Simulation summary

crystal; symmetry; theory; average volume per atom [Å³/atom]
IrAl3; Pm-3n; SevenNet-0 (machine-learned potential); 14.6